Calculated properties

Compound & System & Theory & Remark & 250 °C desorption rate constant of the gaseous product, as log10(k/s⁻¹) & log10 γ (γ = reaction probability per collision) at 250 °C \\
\hline
methylated amorphous SiO2 (a model of SiOCH), with 2.8 Si-CH3 and 1.4 OH per nm², carrying the product of O-H* + Ru(tmm)(CO)3 → O-Ru(CO)3(tmm·H)* & reaction Ru(CO)3(tmm·H)* + H2 → RuH(CO)3* + tmm·H2, 1.45 nm² surface unit cell, gas-phase pressure of 10 Pa & transition-state theory on r2SCAN+rVV10 & not checked against measurements; one patch of a glass that a learned potential made; the precursor's own reaction is doubtful; the slab may have a lower form & 4.4 & -13.3 \\